Calculations on AgNi2VS4 (No. 111) (ε = +2.4% along [110], all other strain components zero) with DFT-r2SCAN yield a softest optical mode frequency at q = 0 (negative if unstable) of 57.06 cm⁻¹.